PET-OMat-S (machine-learned potential) predicts that Cr7Ge in Pm-3 (-0.5% biaxial strain in the (001) plane) has a volume of 12 Å³ per atom.
DFT (LDA) gives MoSiTi in P-62m, hexagonal (remark: doubtful: it includes the strain energy of another functional's geometry) a formation energy of -0.6 eV per atom.
vdW-DF-cx gives MnPt10W in C2/m, monoclinic (remark: not the ground state; doubtful: it includes the strain energy of another functional's geometry) an energy of mixing from WPt5 and MnPt5 in the Cmmm structure of -13.45 meV/atom.
DFT (r2SCAN) predicts that CsPbSe3 in P-1, triclinic (remark: doubtful: two programs disagree under PBEsol) has a mean electron effective mass of 0.45 electron masses.
rev-vdW-DF2 gives CaO2Tl2 in R-3m, rhombohedral an elastic constant C33 of 41.16 GPa, an elastic constant C44 of 12.17 GPa and a Poisson's ratio (Hill average) of 0.270.
DFT-PBEsol predicts that Mg2NaAlTe4 in I-42m has an elastic constant C13 of 28.23 GPa, an elastic constant C33 of 29.72 GPa, an elastic constant C44 of 14.26 GPa, a Poisson's ratio (Hill average) of 0.370, a longitudinal speed of sound in a polycrystal of 3.359 km/s and a transverse speed of sound in a polycrystal of 1.523 km/s.
hybrid DFT (HSE06) gives NaKO in R3m a theoretical band gap of 2.9 eV.
BEEF-vdW gives As5Bi2SbTi4 in Pm, monoclinic a formation energy of -0.3 eV per atom.
DFT-PBEsol gives Al2In2PAsSb2 in Fmm2 (-2% uniaxial strain along [100]) an energy relative to the unstrained cell of 2.814 meV/atom and a uniaxial stress, positive in tension of -1.643 GPa.
r2SCAN+D3(BJ) predicts that Al8CaCdO14 in C2, monoclinic (-0.75% uniaxial strain along [010]) has a theoretical smallest direct gap of 4.120 eV.
MS1 gives Mo2Si3Ta in Amm2, orthorhombic a density of states within about 0.2 eV of the Fermi level of 0.476 states/eV per atom.
DFT (r2SCAN) predicts that Cs2AgRhCl6 in Fm-3m has a density of 4.330 g/cm³, a mean distance to the nearest neighbour of 2.661 Å, a lattice constant a of 10.19 Å and a mean distance from the Ag site to its 6 nearest neighbours of 2.711 Å.
PET-OMat-S (machine-learned potential) predicts that NbPtRu2 in P4/mmm, tetragonal has a lowest optical phonon at the zone centre (negative if imaginary) of 121.8 cm⁻¹.
DFT-PBEsol gives RbS2Tl in P-6m2, hexagonal a formation energy of -0.6 eV per atom.
DFT (r2SCAN) predicts that ordered ZnS0.25Se0.75 in Cm, monoclinic (-0.5% biaxial strain in the (001) plane) has a lowest optical phonon at the zone centre (negative if imaginary) of 57.16 cm⁻¹, a mean electronic relative permittivity of 6.156 and a long-wavelength refractive index (mean over directions) of 2.481.
hybrid DFT (HSE06) gives CaO2 (calcium peroxide) in Cmcm, orthorhombic (remark: doubtful: it includes the strain energy of another functional's geometry) an energy relative to the Immm structure of 42.16 meV/atom.